DFT results

With r2SCAN+rVV10, we obtain for orthorhombic CrAsS3 (Pnma, no. 62) a mean on site force constant (Cr) of 196 N/m, a mean on site force constant (As) of 139 N/m and a mean on site force constant (S) of 142 N/m.
Calculations on Pd3As2S8 (P-3m1) with r2SCAN+rVV10 yield a mean on site force constant (Pd) of 209 N/m, a mean on site force constant (As) of 302 N/m and a mean on site force constant (S) of 153 N/m.
Calculations on orthorhombic Ba2GeSe4 (Ama2, no. 40) with r2SCAN+rVV10 yield a mean on site force constant (Ba) of 66 N/m, a mean on site force constant (Ge) of 212 N/m and a mean on site force constant (Se) of 96 N/m.
Calculations on Ba2Ag2TeSeF2 (P4mm) with r2SCAN meta-GGA yield a mean on site force constant (Ag) of 31 N/m, a mean on site force constant (Ba) of 85 N/m, a mean on site force constant (Te) of 85 N/m, a mean on site force constant (Se) of 69 N/m and a mean on site force constant (F) of 54 N/m.
With r2SCAN+rVV10, we obtain for ikunolite (Bi4S3) (R-3m, no. 166) a mean on site force constant (Bi) of 89 N/m and a mean on site force constant (S) of 63 N/m.
With r2SCAN+rVV10, we obtain for C4H8CuN2O6 (P21/c) a mean on site force constant (N) of 868 N/m, a mean on site force constant (H) of 238 N/m, a mean on site force constant (Cu) of 218 N/m, a mean on site force constant (C) of 934 N/m and a mean on site force constant (O) of 437 N/m.
Calculations on G-phase Sc6Ni7Al16 with r2SCAN meta-GGA yield a mean on site force constant (Sc) of 115 N/m, a mean on site force constant (Ni) of 110 N/m and a mean on site force constant (Al) of 138 N/m.
Calculations on orthorhombic Ba2Nb2O7 (Cmc21, no. 36) with r2SCAN meta-GGA yield a mean on site force constant (Ba) of 115 N/m, a mean on site force constant (Nb) of 520 N/m and a mean on site force constant (O) of 193 N/m.
Calculations on tetragonal MnOF (P41212, no. 92) with r2SCAN+U yield a mean on site force constant (Mn) of 301 N/m, a mean on site force constant (O) of 202 N/m and a mean on site force constant (F) of 118 N/m.
With r2SCAN+U, we obtain for MgFe(SeO4)2 (I-4m2) a mean on site force constant (Mg) of 73 N/m, a mean on site force constant (Fe) of 110 N/m, a mean on site force constant (Se) of 947 N/m and a mean on site force constant (O) of 270 N/m.
With r2SCAN meta-GGA, we obtain for beta-Ca2SiO4 a mean on site force constant (Ca) of 129 N/m, a mean on site force constant (Si) of 754 N/m and a mean on site force constant (O) of 264 N/m.
With r2SCAN meta-GGA, we obtain for tetragonal CaAu2F8 (I422, no. 97) a mean on site force constant (Ca) of 113 N/m, a mean on site force constant (Au) of 572 N/m and a mean on site force constant (F) of 147 N/m.